First-principles data

clean AlAs(110) slab, reaction Sb(CH3)3(g) → Sb(CH3)2* + CH3* (dissociative adsorption; Sb(CH3)2 goes to the As atom and CH3 to the Al atom) at two bonded surface atoms (bare Al and bare As), slab area 1.36 nm² per cell
functional: RPBE//r²SCAN+rVV10
remark: not checked against measurements
reactant Ead (negative for exothermic adsorption): -0.35 eV
E(product) − E(separated reactants): -0.49 eV

Si(100) p(2×2) with buckled dimers and no adsorbates, reaction H2O → OH* + H* (dissociative adsorption), slab area 1.18 nm² per cell
functional: HSE06-D3(BJ)//r²SCAN+rVV10
remark: not checked against measurements
reactant Ead (negative for exothermic adsorption): -0.89 eV
reaction energy from infinitely separated reactants to the product, best site found: -2.54 eV

α-Al2O3 (1-102) surface without adsorbates, etch step Cl2(g) → Cl (on 1 Al) + Cl (on 1 O) (Cl2 breaking its Cl-Cl bond), supercell cross-section 1.22 nm²
functional: HSE06-D3(BJ)//r²SCAN+rVV10
remark: not checked against measurements
initial-state adsorption energy Ead (negative for binding): -0.69 eV
energy change on forming the product from the separated reactants: -0.56 eV

hydroxylated anatase TiO2(001) with 4.7×10¹⁴ cm⁻² terminal OH groups, reaction O-H* + TiI4 → O-TiI3* + HI (first ligand exchange), periodic surface cell, 1.28 nm²
functional: RPBE//r²SCAN+rVV10
remark: not checked against measurements; other bonds change too
pre-reaction adsorption energy, negative when bound: 0.48 eV

hydrogen-terminated germanium (111) with one Ge-H bond per top-layer atom, etch step (*Ge)3GeBr + HBr(g) → (*Ge)2GeBr2 + *GeH (HBr breaking the Ge-Ge back bond), supercell cross-section 1.25 nm²
functional: HSE06-D3(BJ)//r²SCAN+rVV10 with a ωB97M-V cluster correction
remark: not checked against measurements
initial-state adsorption energy Ead (negative for binding): -0.23 eV
energy change on forming the product from the separated reactants: 0.46 eV

amorphous Si2N2O with 1.7 NH2, 3.4 OH and 3.4 NH per nm², etch step (*NH)(*O)SiF2 + HF(g) → (*NH)SiF3 + *OH (HF breaking the Si-O back bond, with a neighbouring group of the surface as the proton's relay; once the site has reacted with 1 HF), at the Si that starts bonded to F at 1.58, F at 1.60, O at 1.62 and N at 1.68 Å, whose 1.62 Å bond breaks, 1.18 nm² cell
functional: r²SCAN+rVV10
remark: not checked against measurements; one patch of a glass that a learned potential made; one site of one small amorphous model; the surface is metastable, as it has a lower form
initial-state adsorption energy Ead (negative for binding): -1.03 eV
reaction energy E_rxn of product formation at the best site located, referenced to infinitely separated reactants: -0.74 eV

otherwise clean AlSb(110), reaction AsH3(g) + Cl* → AsH2* + HCl(g) (exchange with a surface group; the molecule's H atom bonds to the surface group's Cl atom, and the rest of the molecule stays on the surface) at a surface Al atom, a neighbouring Sb bears H, 1.61 nm² cell
functional: r²SCAN+rVV10
remark: not checked against measurements
pre-reaction adsorption energy, negative when bound: -0.96 eV
energy change on going from the separated reactants to the separated products: 1.24 eV

bixbyite-structure In2O3(111) surface hydroxylated with 3.4 bridge-bonded OH per nm², reaction OH* + EtOH → OEt* + H2O (surface group's replacement), periodic surface cell, 1.78 nm²
functional: rev-vdW-DF2//r²SCAN+rVV10
remark: not checked against measurements
pre-reaction adsorption energy, negative when bound: -1.10 eV
energy change on going from the separated reactants to the separated products: -0.11 eV
E_rxn with the gaseous product still adsorbed, relative to the separated reactants: -0.87 eV
desorption energy of the gaseous product: 0.76 eV

amorphous SiO2 with an areal fluorine density of 4.1 atoms/nm², etch step (*O)3SiF + HF(g) → (*O)2SiF2 + *OH (HF breaking the Si-O back bond), reacting Si: initial d(Si-F) = 1.56 Å, d(Si-O) = 1.61, 1.62, 1.64 Å, 1.64 Å bond broken, 1.45 nm² supercell
functional: RPBE//r²SCAN+rVV10
remark: not checked against measurements; one patch of a glass that a learned potential made; one site of one small amorphous model; the surface is metastable, as it has a lower form
initial-state adsorption energy Ead (negative for binding): 0.04 eV
energy change on forming the product from the separated reactants: -1.23 eV
reaction energy E_rxn of product formation at the best site located, referenced to infinitely separated reactants: -1.31 eV

unpassivated monoclinic HfO2(-111) surface, reaction Sn(NMe2)4 → Sn(NMe2)3* + NMe2* (dissociative adsorption), periodic surface cell, 1.31 nm²
functional: RPBE//r²SCAN+rVV10
remark: not checked against measurements
pre-reaction adsorption energy, negative when bound: 0.24 eV
E(product) − E(separated reactants): 0.83 eV
E_rxn at the most stable site found (product vs. separated reactants): -0.28 eV

H-covered AlN(000-1) surface, reaction InCH3(g) + H* → InH(CH3)* (insertion in a surface bond) at a surface N atom, H on 75% of the outermost-layer atoms, 1.00 nm² cell
functional: r²SCAN+rVV10
remark: not checked against measurements
reactant Ead (negative for exothermic adsorption): -1.24 eV
E(product) − E(separated reactants): -1.01 eV

amorphous Si3N4 with 4.3 NH2 and 4.3 NH per nm², etch step (*N)2(*NH)Si(NH2) + H2O(g) → (*N)2(*NH)Si(OH) + NH3(g) (H2O replacing NH2), at the Si that starts bonded to N at 1.71, N at 1.71, N at 1.81 and N at 1.85 Å, whose 1.71 Å bond breaks, 1.16 nm² cell
functional: HSE06-D3(BJ)//r²SCAN+rVV10
remark: not checked against measurements; one patch of a glass that a learned potential made; one site of one small amorphous model; the surface is metastable, as it has a lower form
initial-state adsorption energy Ead (negative for binding): -0.69 eV